[DFT-PBEsol] fcc Pt, +1% axial strain in the [001] direction: resistivity from phonons at 300 K (in the basal plane) = 7.912 μΩ cm, resistivity from phonons at 300 K (along c) = 7.780 μΩ cm, electron-phonon coupling constant λ = 0.537, electrons' mean free path at 300 K = 5.886 nm [experimental value: unstrained Pt (Fm-3m): resistivity 10.6 μΩ cm (wire), electron–phonon coupling constant 0.6 (empirical, from tunnelling, Tc and specific heat)]
[PET-OMAD-S+D3(BJ) (machine-learned potential)] trigonal HfSnS₄ [#164], +1% biaxial strain parallel to (0001): volume = 21.0 Å³ per atom
[DFT-PBEsol] tetragonal Pt₅SiAs [#123], in the Ni₅SiAs lattice (remark: without LO-TO splitting): top optical phonon = 452 cm⁻¹
[DFT-r2SCAN] orthorhombic K₂MgH₃F [#71], under an applied pressure of 6 GPa (remark: without LO-TO splitting): top optical phonon = 1538 cm⁻¹
[DD-r2SCANH] trigonal GaAlSeS [#156], (0001) biaxial strain, ε∥ = -3%, ε⊥ = 0: computed band gap = 2.35 eV
[rVV10] rhombohedral ordered In₀.₅Ga₀.₅S [#160], +1% axial strain in the [0001] direction: volume = 24.9 Å³ per atom
[TM] hexagonal SrPtSb [#187]: energy of formation = -0.90 eV per atom
[PET-OMAD-S (machine-learned potential)] tetragonal Zn₅Cu₃ [#123] (remark: doubtful: it relaxed to a cell whose proportions differ from the given one's by over 8%): elastic constant C44 = 71.85 GPa, Poisson's ratio (Hill average) = 0.310, longitudinal speed of sound in a polycrystal = 4.589 km/s, transverse speed of sound in a polycrystal = 2.409 km/s, elastic Debye temperature = 344.2 K